Calculated properties

We ran r2SCAN on HSE06 geometries on Ni_Al in w-AlN (charge +1, spin 1, about C3v symmetry, nucleus: Al with 4 N at 1.87 to 1.94 Å, 3.13 Å from the atom with the most spin, mean of 3 alike) (remark: may be spin-contaminated) and found that its ²⁷Al quadrupolar coupling constant is 4.81 MHz and its net unpaired spin inside the atomic Voronoi polyhedron is 0.004 electrons.
We ran PBEsol on HSE06 geometries on Ca on Al's site next to F on O's site in α-Al2O3 in R-3c (charge +1, spin 1/2, about C1 symmetry, nucleus: Al with 6 O at 1.80 to 2.03 Å, 2.0 Å from the atom with the most spin) and found that its ²⁷Al quadrupolar coupling constant is 4.92 MHz and its net unpaired spin inside the atomic Voronoi polyhedron is -0.005 electrons.